First-principles data

r2SCAN meta-GGA predicts that a (010)-oriented surface of GeSiW (Fmm2, no. 42) (film 7.0 angstroms in thickness) has a N(E) within ~0.2 eV of E$_{F}$ of 0.587 states/eV per atom.
DFT (PBEsol) gives MoN$_{2}$W (Imm2, no. 44) a N(E) within ~0.2 eV of E$_{F}$ of 0.517 states/eV per atom and a mean carrier speed at the Fermi energy of 5.945 10⁵ m/s.
DFT (PBE) predicts that a slab cut parallel to the (110) plane of indium nitride (InN) (thickness ≈ 8 Å) has a N(E) within ~0.2 eV of E$_{F}$ of 0.236 states/eV per atom.
DFT (PBE) gives SnGe3 (P3m1) a N(E) within ~0.2 eV of E$_{F}$ of 0.086 states/eV per atom.
r2SCAN meta-GGA gives a slab cut parallel to the (010) plane of Al$_{2}$Ba$_{3}$Si$_{2}$ (thickness ≈ 10 Å, Ca substituted for the outermost Ba) a N(E) within ~0.2 eV of E$_{F}$ of 0.589 states/eV per atom.
DFT-LDA gives a (100)-oriented surface of ε-Cu$_{3}$Sn (Pmmn, no. 59) (film 4.3 angstroms in thickness) a N(E) within ~0.2 eV of E$_{F}$ of 0.517 states/eV per atom.
rSCAN gives a (001)-oriented surface of face-centered cubic zinc (film 9.6 angstroms in thickness) (remark: doubtful: the k-mesh, or the interpolation on it, may be too coarse) a N(E) within ~0.2 eV of E$_{F}$ of 0.357 states/eV per atom.
r2SCAN meta-GGA gives a (10$\bar{1}$0)-oriented surface of Bi$_{2}$EuIn$_{2}$ (P$\bar{3}$m1, no. 164) (film 13.9 angstroms in thickness) (remark: doubtful) a N(E) within ~0.2 eV of E$_{F}$ of 0.460 states/eV per atom and a spin polarisation in the vicinity of the Fermi level of 42.90 %.
DFT (PBE) gives a (10$\bar{1}$0)-oriented surface of iron palladium (FePd) (R$\bar{3}$m, no. 166) (film 3.9 angstroms in thickness) a N(E) within ~0.2 eV of E$_{F}$ of 0.889 states/eV per atom, a spin polarisation in the vicinity of the Fermi level of -63.70 % and a maximum site-projected spin moment of 3.203 μB.
DFT (PBE) predicts that a (010)-oriented surface of Al$_{2}$Ni (P2$_{1}$/m, no. 11) (film 4.2 angstroms in thickness) has a N(E) within ~0.2 eV of E$_{F}$ of 0.545 states/eV per atom.
optB86b-vdW gives a (11-20) film of Ti (about 7 Å thick, with Ta for the outermost Ti) a N(E) within ~0.2 eV of E$_{F}$ of 1.442 states/eV per atom.
WC gives the (100) surface of SrCu2O3 (Cmmm) (5.9 Å film) a N(E) within ~0.2 eV of E$_{F}$ of 0.611 states/eV per atom.